| crystal | symmetry | system | method | result |
|---|---|---|---|---|
| HgIn2PbI3Cl | P1, No. 1 | P1 chemical order, 40% hetero-pairs | DFT (r2SCAN) | hole eff. mass (directional harmonic avg.) 0.567 m_0; E − E(Cm order, 42% unlike pairs) 6.474 meV/atom |
| ordered Ir3Sn0.5Ge0.5 | P4/nbm, No. 125 | - | DFT (PBEsol) | calculated band-gap energy 0.00 eV |
| FeCo2PtN | P4/mmm, No. 123 | external pressure of 12 GPa | MACE-MPA-0 (machine-learned potential) | average volume per atom 10.3 Å³/atom |
| EuIr2Sb2 | I4/mmm, No. 139 | - | DFT (PBEsol) | net spin moment 1.42 μB/atom |